DFT results

hexagonal Cr4GeC2S (P-6m2); DFT-r2SCAN; electrons per atom (filled shells, C 2p) 3.4; band centre from the Fermi level (filled shells, C 2p) -4.34 eV; electrons per atom (filled shells, S 3p) 4.6; band centre from the Fermi level (filled shells, S 3p) -5.18 eV
hexagonal HfTaCAs (P-6m2); DFT-r2SCAN; electrons per atom (filled shells, Hf 5d) 3.0; electrons per atom (filled shells, Ta 5d) 3.9; band centre from the Fermi level (filled shells, Ta 5d) -3.68 eV; electrons per atom (filled shells, C 2p) 3.3; band centre from the Fermi level (filled shells, C 2p) -4.32 eV; electrons per atom (filled shells, As 4s) 1.5
HfZrNiSi2 (C2/m); DFT-r2SCAN; electrons per atom (filled shells, Hf 5d) 3.2; band centre from the Fermi level (filled shells, Hf 5d) -2.87 eV; electrons per atom (filled shells, Zr 4d) 3.2; band centre from the Fermi level (filled shells, Zr 4d) -2.13 eV; electrons per atom (filled shells, Ni 3d) 8.9; band centre from the Fermi level (filled shells, Ni 3d) -2.58 eV
monoclinic Ca3OSe2 (C2/c); DFT-r2SCAN; electrons per atom (filled shells, O 2p) 5.4; band centre from the valence band top (filled shells, O 2p) -1.84 eV; electrons per atom (filled shells, Se 4p) 5.4; band centre from the valence band top (filled shells, Se 4p) -1.22 eV
orthorhombic Mo2CoIr5 (Amm2); DFT-r2SCAN; electrons per atom (filled shells, Mo 4d) 5.2; band centre from the Fermi level (filled shells, Mo 4d) -3.70 eV; electrons per atom (filled shells, Co 3d) 7.7; band centre from the Fermi level (filled shells, Co 3d) -2.73 eV; electrons per atom (filled shells, Ir 5d) 7.8; band centre from the Fermi level (filled shells, Ir 5d) -4.03 eV
IrPd2Zn3 (P4/mmm); DFT-r2SCAN; electrons per atom (filled shells, Ir 5d) 8.5; band centre from the Fermi level (filled shells, Ir 5d) -2.39 eV; electrons per atom (filled shells, Pd 4d) 9.6; band centre from the Fermi level (filled shells, Pd 4d) -3.30 eV; electrons per atom (filled shells, Zn 3d) 10; band centre from the Fermi level (filled shells, Zn 3d) -7.27 eV
orthorhombic LaSn5 (Immm); DFT-r2SCAN; electrons per atom (filled shells, La 5d) 2.2; band centre from the Fermi level (filled shells, La 5d) -2.33 eV; electrons per atom (filled shells, La 4f) 0.2; band centre from the Fermi level (filled shells, La 4f) -1.03 eV; electrons per atom (filled shells, Sn 5s) 1.5; band centre from the Fermi level (filled shells, Sn 5s) -6.99 eV
triclinic Sn(PO4)(OH) (P-1); DFT-r2SCAN; electrons per atom (filled shells, P 3p) 1.0; band centre from the valence band top (filled shells, P 3p) -4.99 eV; electrons per atom (filled shells, O 2p) 5.0; band centre from the valence band top (filled shells, O 2p) -2.82 eV